Ag2Sc3Cd (space group P4/mmm)
functional: r2SCAN meta-GGA
electronic density of states near the Fermi level (within about 0.2 eV): 0.687 states/eV per atom

Nb2W5Ta (space group I4/mmm), on the lattice of TaW5Mo2
functional: DFT (PBEsol)
electronic density of states near the Fermi level (within about 0.2 eV): 0.428 states/eV per atom

Ni4CdSc (space group F-43m), +2% uniaxial strain along [001]
functional: MS-B86bl
electronic density of states near the Fermi level (within about 0.2 eV): 0.637 states/eV per atom
strain energy: 2.504 meV atom⁻¹
uniaxial tensile stress (negative in compression): 3.322 GPa

Si5C3 (space group Amm2), at 12 GPa
functional: DFT (PBEsol)
electronic density of states near the Fermi level (within about 0.2 eV): 0.276 states/eV per atom

ZnAgMg (space group P-6m2)
functional: LDA (VWN)
electronic density of states near the Fermi level (within about 0.2 eV): 0.276 states/eV per atom
average band velocity magnitude at EF: 10.64 10⁵ m/s

tetragonal YC2, +2% uniaxial strain along [110], other dimensions held
functional: HSE06 hybrid DFT
electronic density of states near the Fermi level (within about 0.2 eV): 0.226 states/eV per atom
average band velocity magnitude at EF: 10.44 10⁵ m/s
strain energy: 3.463 meV atom⁻¹
uniaxial tensile stress (negative in compression): 3.873 GPa

ordered MnS0.25Te0.75 (space group R3m), on the lattice of Zn4STe3
functional: r2SCAN meta-GGA
electronic density of states near the Fermi level (within about 0.2 eV): 0.239 states/eV per atom
spin polarisation in the vicinity of the Fermi level: -61.36 %
maximum local spin moment: 4.503 Bohr magnetons

Mo4HfTa (space group P-3m1), on the lattice of TaNbMo4
functional: rSCAN
electronic density of states near the Fermi level (within about 0.2 eV): 0.706 states/eV per atom

ordered Zr0.25Ti0.75Si0.5Ge0.5 (space group Pm)
functional: r2SCAN meta-GGA
electronic density of states near the Fermi level (within about 0.2 eV): 0.364 states/eV per atom

GaB3N3As (space group R3m), on the lattice of AlB3N3As
functional: HSE06 hybrid DFT
electronic density of states near the Fermi level (within about 0.2 eV): 0.060 states/eV per atom

Ni2YCa (space group P4/mmm), on the lattice of CaYPt2
functional: BLYP
electronic density of states near the Fermi level (within about 0.2 eV): 0.611 states/eV per atom
average band velocity magnitude at EF: 4.321 10⁵ m/s

Pt2Cd (space group P-3m1), on the lattice of Pt2Ag
functional: DFT (PBEsol)
electronic density of states near the Fermi level (within about 0.2 eV): 0.498 states/eV per atom
average band velocity magnitude at EF: 6.833 10⁵ m/s
polarization-averaged intraband plasma energy: 6.702 eV
ab-plane unscreened plasma frequency: 7.519 eV
intraband plasma energy for polarisation parallel to the c axis: 4.656 eV
⟨ρλ⟩ (orientational average): 8.350 10⁻¹⁶ Ω m²

Ti2S (space group P63/mmc), on the lattice of Hf2S
functional: r2SCAN meta-GGA
electronic density of states near the Fermi level (within about 0.2 eV): 0.929 states/eV per atom

ordered Ba0.5Ca0.5PdAl2 (space group Amm2)
functional: BEEF-vdW
electronic density of states near the Fermi level (within about 0.2 eV): 0.403 states/eV per atom

ordered CuS0.4Se0.2Te0.4 (space group R3m)
functional: optB86b-vdW
electronic density of states near the Fermi level (within about 0.2 eV): 0.757 states/eV per atom

GaNi2Pd (space group P4/mmm)
functional: HSE03
remark: doubtful: it relaxed to a cell whose proportions differ from the given one's by over 8%
electronic density of states near the Fermi level (within about 0.2 eV): 0.269 states/eV per atom
spin polarisation in the vicinity of the Fermi level: 0.24 %
maximum local spin moment: 0.768 Bohr magnetons

NbAuLi (space group Cmme), at 6 GPa
functional: DFT (PBEsol)
electronic density of states near the Fermi level (within about 0.2 eV): 0.495 states/eV per atom

RhIrBaO6 (space group P312)
functional: r2SCAN meta-GGA
electronic density of states near the Fermi level (within about 0.2 eV): 0.465 states/eV per atom

ZnNiRhHf (space group I-4m2)
functional: DFT (PBEsol)
electronic density of states near the Fermi level (within about 0.2 eV): 0.345 states/eV per atom
average band velocity magnitude at EF: 5.765 10⁵ m/s
VRH shear modulus G: 63.16 GPa
Young's modulus (Voigt–Reuss–Hill average): 170.2 GPa
elastic stiffness constant C11: 225.0 GPa
elastic stiffness constant C12: 156.4 GPa

NbSiP (space group P4/nmm), +3% shear strain between [001] and [110]
functional: HSE06 hybrid DFT
electronic density of states near the Fermi level (within about 0.2 eV): 0.154 states/eV per atom
strain energy: 1.626 meV atom⁻¹
τ: 1.725 GPa

Zn4Fe2Mn (space group R-3m)
functional: DFT (PBEsol)
electronic density of states near the Fermi level (within about 0.2 eV): 0.738 states/eV per atom
spin polarisation in the vicinity of the Fermi level: -26.58 %
elastic stiffness constant C11: 258.7 GPa
elastic stiffness constant C12: 117.1 GPa
elastic stiffness constant C13: 56.68 GPa
elastic stiffness constant C33: 238.8 GPa

Sr2IrO3 (space group Immm), on the lattice of Ba2IrO3
functional: r2SCAN meta-GGA
electronic density of states near the Fermi level (within about 0.2 eV): 0.265 states/eV per atom

rocksalt InP (space group Fm-3m)
functional: M06-SX
electronic density of states near the Fermi level (within about 0.2 eV): 0.378 states/eV per atom
average band velocity magnitude at EF: 8.593 10⁵ m/s

Nb4C3 (space group I4/mmm), on the lattice of W4C3
functional: r2SCAN+D3(BJ)
electronic density of states near the Fermi level (within about 0.2 eV): 0.373 states/eV per atom

AgV (space group Pmma)
functional: DFT (PBEsol)
electronic density of states near the Fermi level (within about 0.2 eV): 0.937 states/eV per atom
average band velocity magnitude at EF: 2.773 10⁵ m/s
VRH shear modulus G: 43.85 GPa
Young's modulus (Voigt–Reuss–Hill average): 120.7 GPa
polarization-averaged intraband plasma energy: 4.025 eV
⟨ρλ⟩ (orientational average): 10.86 10⁻¹⁶ Ω m²

InNiAu (space group F-43m)
functional: rSCAN
electronic density of states near the Fermi level (within about 0.2 eV): 0.643 states/eV per atom
average band velocity magnitude at EF: 6.570 10⁵ m/s

AlTaPt2 (space group Pmm2)
functional: DFT-LDA
electronic density of states near the Fermi level (within about 0.2 eV): 0.464 states/eV per atom
average band velocity magnitude at EF: 4.509 10⁵ m/s

ZnRh2Ba2 (space group R-3m), -2.4% biaxial strain in the (0001) plane
functional: HSE06 hybrid DFT
electronic density of states near the Fermi level (within about 0.2 eV): 0.462 states/eV per atom
strain energy: 11.85 meV atom⁻¹
average in-plane stress (tensile positive): -0.821 GPa

ZnPd4La (space group Cmmm)
functional: HSE06 hybrid DFT
electronic density of states near the Fermi level (within about 0.2 eV): 0.283 states/eV per atom
VRH shear modulus G: 41.54 GPa
Young's modulus (Voigt–Reuss–Hill average): 111.8 GPa
polycrystalline Poisson's ratio ν (Hill average): 0.346
polycrystalline longitudinal elastic wave velocity vl: 4.296 km s⁻¹
speed of sound (shear waves, polycrystal): 2.084 km s⁻¹

MgYAu2Cd2 (space group P-3m1), +1.5% biaxial strain in the (0001) plane, other dimensions held
functional: r2SCAN+rVV10
electronic density of states near the Fermi level (within about 0.2 eV): 0.452 states/eV per atom
strain energy: 6.999 meV atom⁻¹
average in-plane stress (tensile positive): 3.435 GPa

TaS2 (space group R-3m), -1.6% biaxial strain in the (0001) plane
functional: HSE06+D3(BJ)
electronic density of states near the Fermi level (within about 0.2 eV): 0.366 states/eV per atom
average band velocity magnitude at EF: 6.982 10⁵ m/s
strain energy: 7.317 meV atom⁻¹
average in-plane stress (tensile positive): -4.032 GPa

Zn2Pd3Nb (space group P4/mmm)
functional: r2SCAN meta-GGA
electronic density of states near the Fermi level (within about 0.2 eV): 0.378 states/eV per atom
polarization-averaged intraband plasma energy: 5.248 eV
ab-plane unscreened plasma frequency: 5.400 eV
intraband plasma energy for polarisation parallel to the c axis: 4.930 eV
⟨ρλ⟩ (orientational average): 11.92 10⁻¹⁶ Ω m²
resistivity–mean free path product in the basal plane: 11.08 10⁻¹⁶ Ω m²